Calculated properties

Formula	Symmetry	Method	Result
SnB₄S₇	#31	r2SCAN	electron density of states mass 1.2 m_e; effective density of conduction states at 300 K 3.4e+19 per cm³; distance to the next conduction band 0.00 eV; hole mass 0.75 m_e; hole density of states mass 0.76 m_e; effective density of valence states at 300 K 1.7e+19 per cm³
RbGeCl₂F	#11	r2SCAN+rVV10	electron density of states mass 8.7 m_e; effective density of conduction states at 300 K 6.4e+20 per cm³; distance to the next conduction band 0.00 eV; hole mass 3.3 m_e; hole density of states mass 5.6 m_e; effective density of valence states at 300 K 3.3e+20 per cm³
Cs2CaEuBi2	P-4m2	r2SCAN+rVV10	electron density of states mass 0.26 m_e; effective density of conduction states at 300 K 3.3e+18 per cm³; distance to the next conduction band of its spin 0.30 eV; distance to the next valence band of its spin 0.00 eV
La₃SbN₂	#59	r2SCAN	electron density of states mass 0.29 m_e; effective density of conduction states at 300 K 4e+18 per cm³; distance to the next conduction band 0.19 eV; hole mass 0.31 m_e; hole density of states mass 0.47 m_e; effective density of valence states at 300 K 8.2e+18 per cm³
Ba₂Pa₂O₇	#74	r2SCAN	electron density of states mass 9.5 m_e; effective density of conduction states at 300 K 7.3e+20 per cm³; distance to the next conduction band 0.06 eV; hole mass 1.1 m_e; hole density of states mass 1.1 m_e; effective density of valence states at 300 K 2.9e+19 per cm³
Ba₃SrS₄	#65	r2SCAN+rVV10	electron density of states mass 0.80 m_e; effective density of conduction states at 300 K 1.8e+19 per cm³; distance to the next conduction band 0.03 eV; hole mass 0.89 m_e; hole density of states mass 2.7 m_e; effective density of valence states at 300 K 1.1e+20 per cm³
C₁₃H₁₃ClCuN₂O₃	#2	r2SCAN+rVV10	electron density of states mass 20 m_e; effective density of conduction states at 300 K 2.2e+21 per cm³; distance to the next conduction band of its spin 0.00 eV; distance to the conduction bottom of the other spin 0.52 eV; hole density of states mass 14 m_e; effective density of valence states at 300 K 1.3e+21 per cm³
Tl₂TcI₂Br₄	#12	r2SCAN+rVV10	electron density of states mass 1.7 m_e; effective density of conduction states at 300 K 5.6e+19 per cm³; distance to the next conduction band of its spin 0.06 eV; hole mass 1.5 m_e; hole density of states mass 2.3 m_e; effective density of valence states at 300 K 8.6e+19 per cm³
K₂Mg(CO₃)₂·4H₂O	#14	r2SCAN+rVV10	electron density of states mass 0.59 m_e; effective density of conduction states at 300 K 1.1e+19 per cm³; distance to the next conduction band 0.90 eV; hole mass 43 m_e; hole density of states mass 27 m_e; effective density of valence states at 300 K 3.4e+21 per cm³
NaTl₂PaS₄	#10	r2SCAN+rVV10	electron density of states mass 4.0 m_e; effective density of conduction states at 300 K 2e+20 per cm³; distance to the next conduction band 0.08 eV; hole mass 0.76 m_e; hole density of states mass 1.0 m_e; effective density of valence states at 300 K 2.6e+19 per cm³
SrHfO₃	#63	r2SCAN	electron density of states mass 0.77 m_e; effective density of conduction states at 300 K 1.7e+19 per cm³; distance to the next conduction band 0.11 eV; hole mass 2.5 m_e; hole density of states mass 4.8 m_e; effective density of valence states at 300 K 2.6e+20 per cm³
FrCdAuS₂	#67	r2SCAN+rVV10	electron density of states mass 0.65 m_e; effective density of conduction states at 300 K 1.3e+19 per cm³; distance to the next conduction band 0.27 eV; hole mass 0.85 m_e; hole density of states mass 0.93 m_e; effective density of valence states at 300 K 2.3e+19 per cm³
MnTi(SO₄)₃	#161	r2SCAN+U	electron density of states mass 12 m_e; effective density of conduction states at 300 K 1.1e+21 per cm³; distance to the next conduction band of its spin 0.00 eV; hole density of states mass 29 m_e; effective density of valence states at 300 K 4e+21 per cm³; distance to the next valence band of its spin 0.00 eV
BiCu₂GaSe₄	#121	r2SCAN+rVV10	electron density of states mass 0.65 m_e; effective density of conduction states at 300 K 1.3e+19 per cm³; distance to the next conduction band 0.79 eV; hole mass 0.91 m_e; hole density of states mass 2.8 m_e; effective density of valence states at 300 K 1.2e+20 per cm³
RbBaAs	Pnma	r2SCAN+rVV10	electron density of states mass 0.25 m_e; effective density of conduction states at 300 K 3.2e+18 per cm³; distance to the next conduction band 0.54 eV; hole mass 1.3 m_e; hole density of states mass 1.6 m_e; effective density of valence states at 300 K 4.9e+19 per cm³
AgGaMo₂O₈	#164	r2SCAN	electron density of states mass 8.4 m_e; effective density of conduction states at 300 K 6.1e+20 per cm³; distance to the next conduction band 0.07 eV; hole mass 23 m_e; hole density of states mass 34 m_e; effective density of valence states at 300 K 5e+21 per cm³
Ba₂In₂O₅	#121	r2SCAN	electron density of states mass 0.38 m_e; effective density of conduction states at 300 K 5.8e+18 per cm³; distance to the next conduction band 2.77 eV; hole mass 2.1 m_e; hole density of states mass 2.2 m_e; effective density of valence states at 300 K 8.2e+19 per cm³
KHC₅O₄S₂	#14	r2SCAN+rVV10	electron density of states mass 5.6 m_e; effective density of conduction states at 300 K 3.3e+20 per cm³; distance to the next conduction band 0.00 eV; hole mass 13 m_e; hole density of states mass 10 m_e; effective density of valence states at 300 K 8e+20 per cm³
CsFeZrSe₃	#11	r2SCAN+rVV10	electron density of states mass 1.9 m_e; effective density of conduction states at 300 K 6.6e+19 per cm³; distance to the next conduction band of its spin 0.12 eV; hole mass 8.7 m_e; hole density of states mass 5.8 m_e; effective density of valence states at 300 K 3.5e+20 per cm³
La₂HgOsO₈	#12	r2SCAN	electron density of states mass 2.4 m_e; effective density of conduction states at 300 K 9.5e+19 per cm³; distance to the next conduction band 0.27 eV; hole mass 3.4 m_e; hole density of states mass 3.9 m_e; effective density of valence states at 300 K 1.9e+20 per cm³
MgSn₂O₅	#63	r2SCAN	electron density of states mass 0.30 m_e; effective density of conduction states at 300 K 4.1e+18 per cm³; distance to the next conduction band 1.95 eV; hole mass 1.9 m_e; hole density of states mass 5.6 m_e; effective density of valence states at 300 K 3.3e+20 per cm³
HfZrPd₂Sn₂	#6	r2SCAN	electron density of states mass 1.5 m_e; effective density of conduction states at 300 K 4.6e+19 per cm³; distance to the next conduction band 0.00 eV; hole mass 0.71 m_e; hole density of states mass 2.4 m_e; effective density of valence states at 300 K 9.4e+19 per cm³
CsSbO2	C2/c	r2SCAN	electron density of states mass 1.7 m_e; effective density of conduction states at 300 K 5.8e+19 per cm³; distance to the next conduction band 0.77 eV; hole mass 3.4 m_e; hole density of states mass 9.6 m_e; effective density of valence states at 300 K 7.5e+20 per cm³
Tm₆PuO₁₂	#148	r2SCAN	electron density of states mass 13 m_e; effective density of conduction states at 300 K 1.2e+21 per cm³; distance to the next conduction band of its spin 0.00 eV; distance to the conduction bottom of the other spin 0.60 eV; hole mass 15 m_e; hole density of states mass 9.2 m_e